Calculated properties

A Ga atom (bonded to 4 O; 3.80 Å from the defect) at an O vacancy holding two H (charge +2; as one H on metal and a hydroxyl; the missing O was bonded to 2 In and 2 Zn; nearest metals In at 1.9 Å, In at 2.1 Å, Zn at 2.4 Å, Zn at 3.1 Å and Ga at 3.6 Å) in amorphous InGaZnO4 of low density (5.53 g/cm³) was studied in HSE06 on r²SCAN geometries (remark: such values missed their lab check; a learned potential made the glass), where its ⁷¹Ga QCC (C_Q) equals 18.7 MHz.